First-principles data

compound  space group  system  method  valence band maximum below the vacuum level [eV]
Ca3In2As4  Pnnm  (110) facet, As termination above In, Ca and As, from the bulk band edges  HSE06  4.57